Calculated properties

Within ωB97M-V/SMD//B3LYP-D4, Si–C bond cleavage by H₃PO₄ in the low-k organosilicate cluster model Si(OSiH₃)₂(OH)-CH₃ in aqueous solution (direct mechanism with no adduct intermediate, 3 additional explicit waters, etchant concentration 1 mol/L) (remark: this method missed its lab check) is found to have a ΔE‡_elec(gas) contribution to ΔG‡ (25 °C) of 40.0 kJ mol⁻¹, a contribution of implicit solvation to the free energy of activation at 25 °C of 76.6 kJ mol⁻¹, a zero-point energy contribution to the Gibbs free energy of activation at 25 °C of 6.1 kJ mol⁻¹, a thermal enthalpy term ΔH‡_therm of the Gibbs energy of activation at 25 °C of -6.7 kJ mol⁻¹ and an entropy term (-TΔS) of the free energy barrier at 25 °C of 73.9 kJ mol⁻¹.

Within ωB97M-V/SMD//B3LYP-D4, the aqueous Sc(OH)₂(H₂O)-OSc(OH)₂(H₂O) + HF₂⁻ reaction (Sc–O cleavage, Sc₂O₃ cluster model) (3 additional explicit water molecules, 1 M etchant, pathway in which the metal first binds the incoming group) (remark: this method missed its lab check; the metal has fewer neighbors than in many solids, so may react far more easily than its film; the metal may hold too few waters; ωB97M-V's barriers on metals are below measured ones; forms with a further bridge, which can be much lower, were left out) is found to have a ΔE‡_elec(gas) contribution to ΔG‡ (25 °C) of 64.6 kJ mol⁻¹, a contribution of implicit solvation to the free energy of activation at 25 °C of -10.9 kJ mol⁻¹, a zero-point energy contribution to the Gibbs free energy of activation at 25 °C of -0.3 kJ mol⁻¹, a thermal enthalpy term ΔH‡_therm of the Gibbs energy of activation at 25 °C of -2.2 kJ mol⁻¹ and an entropy term (-TΔS) of the free energy barrier at 25 °C of 4.9 kJ mol⁻¹.

rupture of the B-O bond in the BSG cluster model B(OH)F-OSi(OH)₃ by 2HF (aq) (3 extra explicit H2O, [preassociated etchant] = 1 M, associative mechanism) was studied in ωB97M-V/SMD//B3LYP-D4 (remark: this method missed its lab check; rough, as its top isn't a saddle; a lower path may exist), where its ΔE‡_elec(gas) contribution to ΔG‡ (25 °C) equals -19.2 kJ mol⁻¹, its contribution of implicit solvation to the free energy of activation at 25 °C equals 79.5 kJ mol⁻¹, its zero-point energy contribution to the Gibbs free energy of activation at 25 °C equals -10.9 kJ mol⁻¹, its thermal enthalpy term ΔH‡_therm of the Gibbs energy of activation at 25 °C equals 5.0 kJ mol⁻¹ and its entropy term (-TΔS) of the free energy barrier at 25 °C equals -13.5 kJ mol⁻¹.

Within ωB97M-V/SMD//B3LYP-D4, the aqueous cleavage of the Si-N bond of SiF3-NHSi(NH2)3 (a cluster model of silicon nitride) by HF with H3O⁺ (3 further explicit waters, etchant at 1 mol/L, its parts already together, associative path) (remark: this method missed its lab check; ωB97M-V's Si-N barriers are far below those from measured etch rates) is found to have a ΔE‡_elec(gas) contribution to ΔG‡ (25 °C) of 19.1 kJ mol⁻¹, a contribution of implicit solvation to the free energy of activation at 25 °C of 31.7 kJ mol⁻¹, a zero-point energy contribution to the Gibbs free energy of activation at 25 °C of -11.6 kJ mol⁻¹, a thermal enthalpy term ΔH‡_therm of the Gibbs energy of activation at 25 °C of -2.5 kJ mol⁻¹ and an entropy term (-TΔS) of the free energy barrier at 25 °C of 5.9 kJ mol⁻¹.